AgAuS (Cmcm), (100) surface, 8.9 Å film by HSE06@PBE -> electron affinity 4.20 eV